{"compound": "RbAu5", "space_group": "P6/mmm", "method": "DFT-PBEsol", "mean density of states in a window of roughly ±0.2 eV centred on EF [states/eV per atom]": 0.216, "directionally averaged bare plasma frequency [eV]": 5.081, "ωp (basal plane) [eV]": 4.653, "ωp ∥ c [eV]": 5.844, "ρ × λ (directional average) [10⁻¹⁶ Ω m²]": 19.27, "basal-plane resistivity scaling figure of merit (ρ0λ) [10⁻¹⁶ Ω m²]": 22.84}
{"compound": "Au5Ti", "space_group": "Cmmm", "method": "DFT (LDA)", "magnetization M [μB per atom]": 0.1}
{"compound": "Zr2As", "space_group": "P4/nmm", "method": "DFT (LDA)", "E_form [eV/atom]": -1.0}
{"compound": "CaMgPH", "space_group": "R-3m", "system": "+1% biaxial strain in the (11-20) plane", "method": "HSE03", "computed lowest direct bandgap [eV]": 2.924, "ΔE vs. the undeformed cell [meV atom⁻¹]": 1.218, "mean in-plane stress σ∥ (positive = tensile) [GPa]": 1.033}
{"compound": "orthorhombic FeSe2", "system": "8 GPa", "lab value": "FeSe2 (Pnnm) at ambient pressure: band gap = 0.9 eV", "method": "WC", "computed VBM–CBM gap [eV]": 0.3}
{"compound": "VNi2AgS4", "space_group": "P-42m", "system": "uniaxially strained by -1.2% along [110]", "method": "DFT-r2SCAN", "volume per atom [Å³ per atom]": 21}
{"compound": "HfThCl8", "space_group": "I-4m2", "method": "PBE0+SOC", "remark": "doubtful: it includes the strain energy of another functional's geometry", "E_mix (ref. ThCl4 and HfCl4, both I41/amd) [meV atom⁻¹]": 17.13}
{"compound": "AuPdCa2P2", "space_group": "Amm2", "method": "DFT (LDA)", "remark": "doubtful", "mean density of states in a window of roughly ±0.4 eV centred on EF [states/eV per atom]": 0.297}